When TaNb3As4Se4 (space group C2) is calculated with AM05 (remark: doubtful: it includes the strain energy of another functional's geometry), the formation energy referenced to the Immm phases of TaAsSe and NbAsSe is -1.268 meV per atom.